First-principles data

Within the learned potential PET-OMATPES, at its own relaxed structure and not DFT's, orthorhombic Be2Co3P [P212121, orthorhombic] is found to have a volume V after geometry optimisation with a machine-learned force field of 9.29 Å^3/atom, an E_f (MLIP energies, MLIP-relaxed geometries) of -0.306 eV per atom and a ML-potential decomposition energy (negative if stable, all structures relaxed with the same potential) of 121 meV/atom.

monoclinic MnNH3Se [P21/m, monoclinic] was studied in r²SCAN+rVV10, where its maximum atomic magnetic moment μ_max equals 3.91 μ_B, its magnetization equals 0.00 T and its magnetic energy difference ΔE = E_other − E_FM (lowest-energy other order) equals -191 meV per magnetic atom.

Cu4SiS4 [P-43m] was studied in r²SCAN+rVV10, where its formation energy equals -0.36 eV per atom.

Within r2SCAN meta-GGA, tetragonal TlAgLa2 [P4/mmm, tetragonal] is found to have a formation energy of -0.40 eV per atom.

Within r²SCAN+rVV10, orthorhombic Al(OH)F2·H2O [Cmc21, orthorhombic] is found to have a mass per unit volume of 2.51 g/cm^3, an energy relative to competing phases of 12 meV/atom and a cohesive energy E_c of 4.54 eV per atom.

Within r2SCAN meta-GGA, RhSbTe [Pmn21] is found to have a volume of 23.1 Å^3/atom.

T12-elemental silicon was studied in LAK, where its formation energy equals 0.06 eV per atom.

Within r²SCAN+rVV10, orthorhombic SnHgAg2Se4 [I222, orthorhombic] is found to have a shear modulus of 13 GPa and an elastic modulus of 34 GPa.

trigonal BaBe2P2O8 [P-3, trigonal] was studied in r2SCAN meta-GGA, where its formation energy equals -2.93 eV per atom.

Within r²SCAN+rVV10, rhombohedral ordered Ba0.5Sr0.5Ga3Te4 [R-3m, rhombohedral] is found to have a volume of 35.2 Å^3/atom.

tetragonal lanthanum copper oxide [P4/nmm, tetragonal] was studied in r2SCAN meta-GGA, where its formation energy equals -2.86 eV per atom.

monoclinic scandium metaphosphate [Cc, monoclinic] was studied in r²SCAN+rVV10, where its total magnetic moment per atom equals 0.00 μB per atom.

Within r²SCAN+U, monoclinic MnNaRb2Cl6 [P21/c, monoclinic] is found to have a maximum atomic magnetic moment μ_max of 3.80 μ_B, a magnetization of 0.17 T and a magnetic energy difference ΔE = E_other − E_FM (lowest-energy other order) of 5 meV per magnetic atom.

Within r²SCAN+D4, triclinic SbNH3Cl7 [P1, triclinic] (species: HCl, start: crystal) (remark: the crystal is unstable) is found to have an average HCl desorption energy for complete release of 0.16 eV per molecule.

monoclinic Mo3Fe3Li2O8 [C2/m, monoclinic] was studied in r²SCAN+U, where its volume equals 10.6 Å^3/atom.

Ba3Pb2Bi2O12 [P4/mmm] was studied in r2SCAN meta-GGA, where its mass per unit volume equals 7.78 g/cm^3, its energy relative to competing phases equals 80 meV/atom, its cohesive energy E_c equals 4.30 eV per atom and its density of states at the Fermi energy equals 0.14 per eV per atom.

monoclinic FeMn3Zr2 [C2, monoclinic] was studied in r2SCAN meta-GGA, where its maximum atomic magnetic moment μ_max equals 3.11 μ_B, its magnetization equals 0.00 T, its unsigned degree of spin polarisation at E_F equals 0.0 % and its magnetic energy difference ΔE = E_other − E_FM (lowest-energy other order) equals -27 meV per magnetic atom.

RbLu(SeO4)2 [P-3m1] was studied in r2SCAN meta-GGA, where its formation energy equals -1.67 eV per atom.

orthorhombic InBi2O3I3 [Pmmn, orthorhombic] was studied in r²SCAN+rVV10, where its volume equals 24.4 Å^3/atom.

Within HSE06 hybrid DFT, LuBiF6 [Pmc21] is found to have a calculated direct gap E_g^dir of 6.90 eV.

triclinic BaSiB2Te6 [P1, triclinic] was studied in HSEsol, where its calculated direct gap E_g^dir equals 2.05 eV and its mass per unit volume equals 5.64 g/cm^3.

Within the learned potential PET-OMATPES, at its own relaxed structure and not DFT's, CsFe2VO6 [P21] is found to have a volume V after geometry optimisation with a machine-learned force field of 19.70 Å^3/atom, an E_f (MLIP energies, MLIP-relaxed geometries) of -1.869 eV per atom and a ML-potential decomposition energy (negative if stable, all structures relaxed with the same potential) of 139 meV/atom.

Within r²SCAN+rVV10, KGaGe2Se6 [P1] is found to have a mass per unit volume of 4.45 g/cm^3, an energy relative to competing phases of -17 meV/atom and a cohesive energy E_c of 3.49 eV per atom.

monoclinic Y2TlFrTe4 [P2/m, monoclinic] was studied in HSE06 hybrid DFT, where its calculated bandgap energy equals 2.04 eV.